- fcc aluminum: rev-vdW-DF2 mean density of states in a window of roughly ±0.2 eV centred on E_F 0.387 states/eV per atom, Fermi-surface average of v_F 15.24 10⁵ m/s, G_Hill 26.21 GPa, Young's modulus (Voigt–Reuss–Hill average) 70.24 GPa, elastic stiffness constant C11 103.3 GPa, elastic stiffness constant C12 57.87 GPa [lab value: shear modulus 26.2 GPa (fcc), Young's modulus 69 GPa (wire), C11 108 GPa (fcc, single crystal, 298 K), C12 61.3 GPa (cubic, single crystal, 298 K)]
- Mg2Hg2OF6 (space group Pmmn): HSE06@PBE theoretical minimum direct band gap 3.625 eV
- La2Ag4PbGa (space group R-3m), +1.8% shear strain between [1-100] and [0001]: LDA mean density of states in a window of roughly ±0.2 eV centred on E_F 0.302 states/eV per atom, strain energy 0.046 meV/atom, shear stress component 0.097 GPa
- HfTi3N4 (space group C2/m), -2% (100) biaxial strain: PET-OMAD-S (machine-learned potential) strain energy 10.47 meV/atom, mean in-plane stress (negative in compression) -8.647 GPa
- CoCu2 (space group I4/mmm), +2% (110) biaxial strain, out-of-plane dimension fixed: PBEsol mean density of states in a window of roughly ±0.2 eV centred on E_F 0.831 states/eV per atom, Fermi-surface average of v_F 3.546 10⁵ m/s, spin polarisation in the vicinity of the Fermi level -62.25 %, largest local magnetic moment (spin contribution) 1.640 Bohr magnetons, strain energy 8.283 meV/atom, mean in-plane stress (negative in compression) 6.916 GPa
- LiCrPBr (space group P3m1), +3% biaxial strain in the (0001) plane: PBEsol magnetic moment 0.8 Bohr magnetons per atom
- Cs2FBr (space group Fm-3m): PBEsol formation enthalpy -2.1 eV/atom
- Zn4Te3Se (space group P-43m): PET-OMat-S+D3(BJ) (machine-learned potential) (remark: without LO-TO splitting) highest phonon wavenumber at q = 0 (without LO–TO splitting) 192 1/cm